Simulation summary

When a single Cu adatom at a close-packed step on Cu(100) with Mn in every other edge site is calculated with transition-state theory on r2SCAN+rVV10 with PBEsol's prefactor (remark: this method missed its lab check on barriers; the added element's arrangement is assumed), the rate per path of descending the step by a hop (25 °C) is 0.049 s⁻¹, the rate per path of descending the step by a hop (100 °C) is 31 s⁻¹, the rate per path of descending the step by a hop (250 °C) is 48000 s⁻¹ and the rate per path of descending the step by a hop (400 °C) is 2.8e+06 s⁻¹. When a single Mo adatom at an A step (with a square microfacet) of Rh(111) is calculated with transition-state theory on r2SCAN+rVV10 with PBEsol's prefactor (remark: this method missed its lab check on barriers; the adatom is metastable, as it's lower once it enters or rearranges the surface; the slab's magnetism may be an artefact), the rate per path of descending the step by a hop (25 °C) is 1.9e-05 s⁻¹, the rate per path of descending the step by a hop (100 °C) is 0.056 s⁻¹, the rate per path of descending the step by a hop (250 °C) is 510 s⁻¹ and the rate per path of descending the step by a hop (400 °C) is 80000 s⁻¹. When a single Mo adatom at a close-packed step on Mo(110) with Cu in every other edge site is calculated with transition-state theory on RPBE with r2SCAN+rVV10's prefactor (remark: the same calculation in r2SCAN+rVV10 missed its lab check on barriers; the adatom is metastable, as it's lower once it enters or rearranges the surface; the added element's arrangement is assumed), the rate per path of descending the step by a hop (25 °C) is 9.2e-18 s⁻¹, the rate per path of descending the step by a hop (100 °C) is 8.3e-12 s⁻¹, the rate per path of descending the step by a hop (250 °C) is 5.1e-05 s⁻¹ and the rate per path of descending the step by a hop (400 °C) is 0.30 s⁻¹. We ran transition-state theory on r2SCAN+rVV10 with PBEsol's prefactor on a single Cu adatom at a B step (with a triangular microfacet) of Pt(111) (remark: this method missed its lab check on barriers; the slab's magnetism may be an artefact) and found that its rate per path of descending the step by a hop (25 °C) is 3900 s⁻¹, its rate per path of descending the step by a hop (100 °C) is 240000 s⁻¹, its rate per path of descending the step by a hop (250 °C) is 2.5e+07 s⁻¹ and its rate per path of descending the step by a hop (400 °C) is 3.4e+08 s⁻¹.